Calculated properties

Hf2Ce2O7 pyrochlore by r2SCAN+U → electrons per atom (filled shells, O 2p) 4.9, band centre from the valence band top (filled shells, O 2p) -4.32 eV
MnPd6Ge (space group P4/mmm) by r²SCAN → electrons per atom (filled shells, Ge 4p) 2.5, band centre from the Fermi level (filled shells, Ge 4p) -4.42 eV
intermetallic Y3Mg2Ga (space group P-3m1, No. 164) by r²SCAN → electrons per atom (filled shells, Y 4d) 2.3, band centre from the Fermi level (filled shells, Y 4d) -1.30 eV, electrons per atom (filled shells, Ga 4s) 1.3, band centre from the Fermi level (filled shells, Ga 4s) -6.15 eV, electrons per atom (filled shells, Ga 4p) 2.7, band centre from the Fermi level (filled shells, Ga 4p) -1.73 eV
intermetallic Ca4Ga3Sn (space group Pmm2, No. 25) by r²SCAN → electrons per atom (filled shells, Ga 4s) 1.4, band centre from the Fermi level (filled shells, Ga 4s) -5.95 eV, electrons per atom (filled shells, Ga 4p) 2.9, band centre from the Fermi level (filled shells, Ga 4p) -1.66 eV, electrons per atom (filled shells, Sn 5s) 1.5, band centre from the Fermi level (filled shells, Sn 5s) -7.24 eV
CeAgGe (cerium silver germanide) (space group P63mc, No. 186) by r²SCAN → electrons per atom (filled shells, Ge 4s) 1.4, band centre from the valence band top (filled shells, Ge 4s) -8.55 eV, electrons per atom (filled shells, Ge 4p) 3.2, band centre from the valence band top (filled shells, Ge 4p) -2.14 eV
RhKSeS (space group R3m, No. 160) by r²SCAN → electrons per atom (filled shells, K 3p) 6.0, band centre from the valence band top (filled shells, K 3p) -14.46 eV, electrons per atom (filled shells, Rh 4d) 7.9, band centre from the valence band top (filled shells, Rh 4d) -2.20 eV, electrons per atom (filled shells, Se 4p) 4.6, band centre from the valence band top (filled shells, Se 4p) -3.04 eV
Au2Y6Se3S (space group C2/m, No. 12) by r²SCAN → electrons per atom (filled shells, S 3p) 4.7, band centre from the Fermi level (filled shells, S 3p) -5.20 eV
BaNi2In9 (space group P6/mmm) by r²SCAN → electrons per atom (filled shells, In 5p) 2.1, band centre from the Fermi level (filled shells, In 5p) -3.67 eV
intermetallic Y7Rh2Pd2 (space group Imm2, No. 44) by r²SCAN → electrons per atom (filled shells, Y 4d) 1.9, band centre from the Fermi level (filled shells, Y 4d) -1.92 eV, electrons per atom (filled shells, Rh 4d) 8.4, band centre from the Fermi level (filled shells, Rh 4d) -2.59 eV, electrons per atom (filled shells, Pd 4d) 9.3, band centre from the Fermi level (filled shells, Pd 4d) -3.58 eV
Mn2NiCuSb2 (space group R3m) by r²SCAN → electrons per atom (filled shells, Mn 3d) 5.5, band centre from the Fermi level (filled shells, Mn 3d) -3.57 eV, electrons per atom (filled shells, Ni 3d) 9.0, band centre from the Fermi level (filled shells, Ni 3d) -2.37 eV, electrons per atom (filled shells, Cu 3d) 9.7, band centre from the Fermi level (filled shells, Cu 3d) -4.12 eV
Ag2PdCr2O6 (silver palladium chromium oxide) (space group C2/m, No. 12) by r2SCAN+U → electrons per atom (filled shells, O 2p) 5.0, band centre from the valence band top (filled shells, O 2p) -3.87 eV
Mg3IrAg2In3 (space group P-62m) by r²SCAN → electrons per atom (filled shells, In 5p) 2.7, band centre from the Fermi level (filled shells, In 5p) -3.22 eV
TlHgPS4 (space group P21/m) by r2SCAN+rVV10 → electrons per atom (filled shells, S 3p) 4.6, band centre from the valence band top (filled shells, S 3p) -2.40 eV
Rb3MnSc3Te8 (space group R-3m) by r2SCAN+rVV10 → electrons per atom (filled shells, Rb 4p) 6.0, band centre from the Fermi level (filled shells, Rb 4p) -11.68 eV, electrons per atom (filled shells, Mn 3d) 5.4, band centre from the Fermi level (filled shells, Mn 3d) -3.38 eV, electrons per atom (filled shells, Sc 3d) 1.7, electrons per atom (filled shells, Te 5s) 1.8
HgIn2SnBr4 (mercury indium tin bromide) (space group C2/m, No. 12) by r2SCAN+rVV10 → electrons per atom (filled shells, Hg 5d) 10, band centre from the valence band top (filled shells, Hg 5d) -6.31 eV, electrons per atom (filled shells, In 5s) 1.9, band centre from the valence band top (filled shells, In 5s) -3.36 eV, electrons per atom (filled shells, In 5p) 1.1, electrons per atom (filled shells, Sn 5s) 2.0
Sr2CoPdO5 (strontium cobalt palladium oxide) (space group Cmc21, No. 36) by r2SCAN+U → electrons per atom (filled shells, Co 3d) 7.2, band centre from the valence band top (filled shells, Co 3d) -2.69 eV, electrons per atom (filled shells, Pd 4d) 8.0, band centre from the valence band top (filled shells, Pd 4d) -4.11 eV, electrons per atom (filled shells, O 2p) 5.1, band centre from the valence band top (filled shells, O 2p) -2.79 eV